Calculated properties

| compound | symmetry | case | method | remark | result | measured |
|---|---|---|---|---|---|---|
| α-silicon nitride | P31c | Si-site Cr, Wyckoff 6c, CN = 4 (N), d<sub>avg</sub> = 1.74 Å | HSE | this method missed its lab check on levels | zero-phonon line for electron capture in charge state 0 3.20 eV; E<sub>rel</sub> (e⁻ capture at q = 0) 0.91 eV; mean energy of the phonons coupled to electron capture by a center of charge 0 107 meV; lower bound to the Huang-Rhys S factor for electron capture at a centre in charge state 0 8.5; classical barrier for electron capture by multiphonon emission at a center of charge 0 1.44 eV; PL peak position for radiative electron capture by the 0 charge state 2.29 eV | - |
| gaseous Mo(O)Me | - | name: methyloxomolybdenum | ωB97M-V//ωB97X-D3(BJ) | - | Mo 5s character of the orbital vacated on vertical ionization 39 %; Mo 4d character of the orbital vacated on vertical ionization 35 %; O 2p character of the orbital vacated on vertical ionization 16 %; proportion of the orbital vacated on vertical ionisation lying outside the occupied shells of the free atoms 9 %; RMS radius of the vertically ionized orbital 1.6 Å | - |
| Fe | Im-3m | (110) surface, 15.8 Å slab, relaxed in the 1×1 cell, cut between atomic planes 1.97 Å apart | GGA-PBEsol | - | electron work function 4.96 eV | work function 5.05 eV (bcc, single crystal, (110) face) |
| adsorbate-free InP(001) in the 2×4 mixed-dimer structure | - | reaction H2O(g) → OH* + H* (dissociative adsorption; OH goes to the In atom and H to the P atom) at the two atoms of one dimer (bare In and bare P), 2.77 nm² surface cell | HSE06-D3(BJ)//r2SCAN+rVV10 | not checked against measurements | adsorption energy of the reactant before it reacts (negative values mean binding) -0.56 eV; ΔE<sub>rxn</sub> from the separated reactants to the product -0.38 eV | - |
| AlH(CH<sub>3</sub>)<sub>2</sub>···Si(CH<sub>3</sub>)(NH<sub>2</sub>)<sub>3</sub> product complex formed from Al(CH<sub>3</sub>)<sub>3</sub> and SiH(NH<sub>2</sub>)<sub>3</sub> in the gas phase | - | singlet; second reactant: a molecular model of a hydride on nitride; surface modeled: silicon nitride | ωB97X-D3(BJ) | - | Si-C internuclear distance for the bond formed in going from reactants to products 1.85 Å; bond order (Mayer) of the Si–C bond formed on going from reactants to products 1.18 | - |
| the gas-phase ion-pair formation e⁻ + MoCpH → MoCp⁺ + H⁻ + e⁻ | - | - | CCSD(T)//ωB97X-D3(BJ) | not checked against measurements; some of this molecule's thresholds have a large triples correction; a ground state's spin is unsure | thermochemical reaction threshold ΔE(0 K) 8.25 eV | - |
| isolated neutral As–Lu atom pair | - | lowest state identified, negative values mean the lutetium end is negative | scalar-relativistic r2SCAN | - | dipole moment at R = 0.35 Å -0.93 D; dipole moment at R = 0.4 Å 1.22 D; dipole moment at R = 0.45 Å 2.57 D; dipole moment at R = 0.5 Å 2.87 D; dipole moment at R = 0.6 Å 4.26 D; dipole moment at R = 0.7 Å 4.44 D | - |
| amorphous indium zinc oxide (1:2 In:Zn) with one O replaced by N | - | O site, originally CN = 4 with r(Zn–O) = 2.02, 2.04 Å and r(In–O) = 2.09, 2.16 Å | r²SCAN | a learned potential made the glass; not checked against measurements, and a related check on crystals missed; a single hole may be bound too weakly; one site in one model; in a larger cell the conduction band may take its electrons | correlation energy U 0.06 eV | - |
| Ga<sub>2</sub>O<sub>3</sub> with an amorphous structure | - | O atom (bonded to 3 Ga; 2.93 Å from the defect) at interstitial H (charge +1; as a hydroxyl; nearest metals Ga at 2.3 Å, Ga at 2.6 Å, Ga at 2.7 Å, Ga at 2.8 Å and Ga at 2.9 Å) | r²SCAN | such values missed their lab check; a learned potential made the glass; includes a lasting rearrangement of the glass; the sign means little, as η is near 1 | ¹⁷O QCC (C_Q) -5.13 MHz; quadrupolar asymmetry parameter η<sub>Q</sub> 1 | - |
| α-cristobalite SiO<sub>2</sub>(101) surface with 4.9 single silanols/nm² | - | etch step (*NH)(*O)2SiF + H2O(g) → (*NH)(*O)SiF(OH) + *OH (H2O breaking the Si-O back bond; NH in place of one of the site's O neighbours), 1.63 nm² surface cell | r2SCAN+rVV10 | not checked against measurements | ΔE<sub>ads</sub> prior to reaction (< 0 when bound) -0.70 eV; reaction energy ΔE<sub>r</sub> (product relative to isolated reactants) -0.08 eV; energy of reaction from isolated reactants to product at the most favorable site sampled -0.18 eV | - |
| a-InGaZnO<sub>4</sub> (cooling rate 3 K/ps) | - | Zn atom (neighbours O at 1.86, 1.91 and 2.00 Å; nearest metal Ga at 2.82 Å; 1.96 Å from the defect) at an O vacancy (charge +1; the missing O was bonded to 2 In, 1 Ga and 1 Zn; nearest metals Ga at 1.5 Å, Zn at 2.0 Å, In at 2.1 Å, In at 2.6 Å and Zn at 3.3 Å) | HSE06 on r2SCAN geometries | not checked against measurements; a learned potential made the glass; the isotropic part lacks core polarization; this form is never the stable one in HSE06 | ⁶⁷Zn Fermi contact coupling constant 101 MHz; ⁶⁷Zn HFC tensor principal value of least magnitude 91.0 MHz; ⁶⁷Zn hyperfine principal value (intermediate in magnitude) 94.0 MHz; principal ⁶⁷Zn hyperfine coupling constant of largest magnitude 118 MHz | - |
| amorphous In-Ga-Zn-O (In:Ga:Zn = 2:3:1) | - | O atom (bonded to 1 In and 2 Ga; 2.38 Å from the defect) at interstitial H (charge -1; as H on metal; nearest metals In at 1.8 Å, Ga at 1.8 Å, Zn at 2.8 Å, Ga at 3.0 Å and In at 3.1 Å) | r²SCAN | not checked against measurements; a learned potential made the glass; usually not the lowest form at this charge; without the cell's charged background, about 0.2 eV higher per unit of positive charge; with the core hole its sign may differ | O 1s BE shift (initial state only) vs. mean O BE of the defect-free film -0.06 eV; initial-state O 1s core-level binding energy shift relative to the same atom in the defect-free structure -0.35 eV | - |